First-principles data

- otherwise unpassivated AlN(10-10) surface, reaction In(CH3)3(g) + NH2* → NH(In(CH3)2)* + CH4(g) (exchange with a surface group; the two bonds swap partners) at a surface Al atom, with an H-terminated N neighbour, 1.23 nm² supercell: r²SCAN+rVV10 (remark: other bonds change too; the reference surface relaxed to a lower form; the surface rearranged as it relaxed) change in zero-point energy from the separated reactants to the separated products -0.03 eV
- a free-standing (101) film of 5 cation layers cut from tetragonal (P42/nmc) ZrO2, indexed on a 3.6 × 3.6 × 5.2 Å cell, at -3% biaxial strain, bare: r²SCAN+rVV10 (remark: not checked against measurements) distance between cation planes 1 and 2, counting inward from the surface (average of top and bottom faces) 3.012 angstrom, distance between cation planes 2 and 3, counting inward from the surface (average of top and bottom faces) 3.075 angstrom
- amorphous multicomponent oxide with In, Ga and Zn cations in a mole ratio of 2:2:1, Zn atom (bonded to 5 O at 1.94 to 2.08 Å), quenched sample no. 7, free of defects: LAK on r²SCAN geometries (remark: such values missed their lab check; a learned potential made the glass) QCC C_Q for Zn-67 20.1 MHz
- gas-phase dissociation ReO3Me⁻ → ReO2Me⁻ + O: ωB97M-V//ωB97X-D3(BJ) (remark: not checked against measurements) ΔE_diss(0 K) 5.64 eV
- an intermediate of the gas-phase ligand exchange RhCl(CO)2 + Al(N(CH3)2)3 → Rh(N(CH3)2)(CO)2 + Al(N(CH3)2)2Cl, singlet, with both the old and the new bonds: PBE0-D3(BJ)//ωB97X-D3(BJ) (remark: not checked against measurements) 298 K enthalpy referenced to the isolated reactants -234.7 kJ/mol
- amorphous indium-zinc oxide (1:1 In:Zn), O atom (bonded to 2 In and 2 Zn at 1.90 to 2.29 Å), quenched sample no. 2, free of defects: LAK on r²SCAN geometries (remark: such values missed their lab check; a learned potential made the glass) ¹⁷O C_Q 2.60 MHz
- beta-molybdenum disilicide (space group P6222), chlorine at an interstitial site, at the chemical-potential limit giving the lowest formation energy, Δμ(Cl) = -1.68 eV (elemental reference): r²SCAN with HSE06 band edges (remark: an unsure finite-size correction; a lower state may be missing; not checked against measurements) formation energy E_f of the defect with charge +1 for a Fermi level at the top of the valence band 10.41 eV, formation energy E_f of the defect with charge 0 for a Fermi level at the top of the valence band 10.75 eV, formation energy E_f of the defect with charge -1 for a Fermi level at the top of the valence band 11.08 eV, formation energy with the Fermi level at midgap 10.67 eV
- Zr (space group P63/mmc), H migration by the interstitial mechanism, no tunneling, in the fastest direction, nearly isotropic: RPBE + harmonic transition-state theory on rescaled r²SCAN geometries and vibrations (remark: the same calculation in r2SCAN missed its lab check on activation energies) log10 of the diffusion coefficient in m²/s at 100 °C -11.7, log10 of the diffusion coefficient in m²/s at 400 °C -9.2, log10 of the diffusion coefficient in m²/s at 800 °C -8.1, effective activation energy of diffusivity, −kB d(ln D)/d(1/T), at 400 °C 0.41 eV, log10 D0 (D0 in m²/s, T = 400 °C) -6.1
- interstitial H in amorphous InGaZnO4 of low density (5.24 g/cm³), 168-atom sample no. 5: HISS (remark: a learned potential made the glass; the activation energy is too high, to judge by measurements) long-range migration enthalpy Em from the ground-state site, q = +1 1.45 eV
- gaseous SnF4(C2H4), name: (ethylene)tetrafluorotin: ωB97M-V//ωB97X-D3(BJ) (remark: not checked against measurements) VIE 11.84 eV, adiabatic ionization energy (AIE) with the cation as a loose complex of fragments 10.21 eV, vertical first electron affinity 0.88 eV, AEA 2.13 eV, VDE of the anion 3.71 eV
- Mo(110), with half a layer of O in threefold hollows (2×1), surface Mo atom (bonded to 2 O and 10 Mo, and to O and C of the adsorbate; 1.0 Å below the adsorbate-free surface's top heavy atom) beside intact adsorbed W(CO)6, coverage 0.89 per nm²: r²SCAN on r²SCAN+rVV10 geometries (remark: at best metastable, as a reacted form is lower) Mo Bader charge (ground state) 0.83 e, Bader charge on core-ionised Mo, counting the hole's positive charge 0.37 e
- boron nitride (space group F-43m), silicon-for-boron substitution, charge +1, atom: N with 3 B at 1.57 Å and 1 Si at 1.68 Å, 1.7 Å from the defect: HSE06 ΔSCF on r²SCAN geometries (remark: such values missed their lab check) EB(N 1s) − EB(N 1s, perfect crystal) 1.03 eV
- ABC-type thermal ALD of Rh on Rh(111) (A = [RhCl(CO)2]2, B = O3, C = H2), doses: 10 Pa for 2 s then 100 Pa for 10 s then 100 Pa for 10 s, with 5 s purges: a mean-field microkinetic model on r²SCAN+rVV10//rev-vdW-DF2 (worse than guessing on published processes) (remark: this model missed its lab check; the model has no sink for the precursor's carbon, so any that stays limits growth; no sign that the precursor is stable; the slab's lower magnetic state isn't used) high-temperature end of the ALD window for a scan from 50 to 400 °C 325 °C
- gallium phosphide, hydrogen at an interstitial site, lowest-energy state along the hop path: DFT-r2SCAN (remark: not checked against measurements) minimum principal component of the elastic dipole tensor, charge state +1, Fermi level at the valence band maximum (positive for expansion) 4.8 eV, elastic dipole tensor, middle principal component, q = +1, EF at VBM, positive if the defect expands the lattice 4.8 eV, highest principal component of the elastic dipole tensor, P_max (charge state +1, Fermi level at the valence band maximum, positive for expansion of the host) 9.6 eV
- HBr-mediated Ga–Sb bond scission in the GaSb model cluster Ga(OH)2(H2O)-SbH2 in water, direct mechanism with no adduct intermediate, 3 additional explicit waters, preformed etchant complex at 1 mol/L: r²SCAN-D4/SMD//B3LYP-D4 (remark: this method missed its lab check; the change with temperature is unreliable; a lower path may exist; the metal has fewer neighbors than in many solids, so may react far more easily than its film; the metal may hold too few waters; ωB97M-V's barriers on metals are below measured ones) log10 of the reaction rate per bond in 1/s from the Eyring equation at 80 °C with the preassociated etchant complex at 1 M 1.8
- amorphous SiO2 with 4.1 OH per nm², surface O atom (bonded to H and Si, and to Hf of the adsorbate; donating an H bond to O; 1.3 Å below the adsorbate-free surface's top heavy atom; one of 2 alike) beside intact adsorbed HfCl4, coverage 0.69 per nm²: PBEsol ΔSCF on r²SCAN+rVV10 geometries (remark: its lab check passed, but had no case like this; one small patch, and a learned potential made the glass; the surface is metastable, as it has a lower form) O 1s binding energy (referenced to the vacuum level of the adsorbate-free surface, calibrated to one measured line) 538.98 eV, O 1s core-level shift with respect to the substrate line 0.81 eV